Computed values

1. GeSiN2O (space group P21), (100) surface, 19.2 Å film: PBEsol conduction band minimum below the vacuum level 3.86 eV
2. Pb2ZrGeO6 (space group I4mm), N_O center (site 3 of 3), x_N = 8.33%: PBEsol length of lattice vector a 5.608 Å, lattice constant c 8.099 Å, average of the 2 shortest interatomic distances from the doping site 2.066 Å, lattice volume change on a per-atom basis 0.814 %
3. SnGe6Si3 (space group R3m): GFN1-xTB (tight binding) density of states within about 0.4 eV of the Fermi energy 0.092 states/eV per atom
4. InAl4 intermetallic (space group I4/mmm): PBE length of lattice vector a 2.968 Å, lattice constant c 21.22 Å, ρ_calc 3.957 g/cm3, average nearest-neighbor distance 2.877 Å, minimum nearest-neighbour distance 2.854 Å